1. (0001)-oriented Ni$_{3}$AuSb$_{8}$ surface [R-3, no. 148], 7.3-Å-thick slab: BEEF-vdW E$_{vac}$ − E$_{F}$ 4.7 eV
2. (010)-oriented NiCu$_{2}$Sn$_{4}$ surface [C2/m, no. 12], 4.1-Å-thick slab: DFT (r2SCAN) E$_{vac}$ − E$_{F}$ 4.6 eV
3. (10-10)-oriented PdAuSb$_{2}$ surface [P-3m1, no. 164], 3.7-Å-thick slab: hybrid DFT (HSE06) E$_{vac}$ − E$_{F}$ 5.0 eV
4. (100)-oriented AuAg$_{8}$ surface [I4/mmm, no. 139], 12.9-Å-thick slab: DFT (PBEsol) E$_{vac}$ − E$_{F}$ 4.3 eV
5. (101)-oriented BaCo$_{6}$As$_{4}$ surface [I4/mmm, no. 139], 3.7-Å-thick slab: DFT (r2SCAN) (remark: doubtful) E$_{vac}$ − E$_{F}$ 4.2 eV
6. Hf$_{2}$TaS$_{3}$Se$_{3}$, atomically thin sheet: vdW-DF-C09 E$_{vac}$ − E$_{F}$ 5.1 eV
7. (001)-oriented AuAsTe surface [P2$_{1}$/c, no. 14], 12.9-Å-thick slab: hybrid DFT (HSE06) E$_{vac}$ − E$_{F}$ 5.1 eV
8. (100)-oriented Zr$_{4}$NiS$_{8}$ surface [C2/m, no. 12], 4.2-Å-thick slab: DFT (r2SCAN) E$_{vac}$ − E$_{F}$ 5.0 eV
9. Co$_{2}$Ni$_{2}$Cu, (10-10) thin film, ca. 8 Å thick, in the ordered crystal's own setting, outermost Ni sites occupied by Pt: DFT (r2SCAN) E$_{vac}$ − E$_{F}$ 4.6 eV
10. (110)-oriented CoNiZnGe surface [F-43m, no. 216], 8.1-Å-thick slab: hybrid DFT (HSE06) E$_{vac}$ − E$_{F}$ 4.7 eV
11. (010)-oriented La$_{3}$RuTe surface [C2/m, no. 12], 6.5-Å-thick slab: hybrid DFT (HSE06) E$_{vac}$ − E$_{F}$ 2.7 eV
12. (110)-oriented MgY$_{5}$Sc$_{4}$ surface [P4/mmm, no. 123], 4.9-Å-thick slab: WC E$_{vac}$ − E$_{F}$ 2.2 eV
13. Nb$_{2}$Se$_{3}$, atomically thin sheet: HISS (remark: doubtful) E$_{vac}$ − E$_{F}$ 5.5 eV
14. (101)-oriented Sc$_{2}$S surface [P4/nmm, no. 129], 10.1-Å-thick slab: DFT (PBEsol) E$_{vac}$ − E$_{F}$ 3.4 eV
15. HfN, (11-20) film, about 8 Å thick, with Ti for the outermost Hf: DFT (r2SCAN) E$_{vac}$ − E$_{F}$ 3.3 eV
16. (100)-oriented LaRh$_{2}$P$_{2}$ surface [I4/mmm, no. 139], 8.3-Å-thick slab: optB88-vdW E$_{vac}$ − E$_{F}$ 3.9 eV
17. Sn3Ge4 [C2/m], (100) surface, 14.1 Å film, hydrogen-capped: DFT (PBEsol) E$_{vac}$ − E$_{F}$ 4.3 eV
18. K2IrCl2Br4 [C2/m], (001) surface, 17.5 Å film: DFT (PBEsol) E$_{vac}$ − E$_{F}$ 5.8 eV
19. (110)-oriented NbCoNiAl surface [F-43m, no. 216], 8.3-Å-thick slab: hybrid DFT (HSE06) (remark: doubtful) E$_{vac}$ − E$_{F}$ 4.5 eV
20. AuAl8 [I4/mmm], (001) surface, 8.0 Å film: DFT (r2SCAN) E$_{vac}$ − E$_{F}$ 4.5 eV
21. Nb3Pd2 [I4/mmm], (101) surface, 5.5 Å film: HISS E$_{vac}$ − E$_{F}$ 4.3 eV
22. GeSbTe$_{3}$, As dopant on a Ge site (AsGe) in a sheet, doped with 14.3% arsenic: AM05 E$_{vac}$ − E$_{F}$ 4.8 eV
23. (010)-oriented CoFe surface [Cmme, no. 67], 7.9-Å-thick slab: DFT (PBEsol) E$_{vac}$ − E$_{F}$ 5.0 eV
24. (101)-oriented MnAu$_{4}$Ag surface [P4/mmm, no. 123], 9.4-Å-thick slab: vdW-DF-C09 (remark: not the ground state) E$_{vac}$ − E$_{F}$ 4.6 eV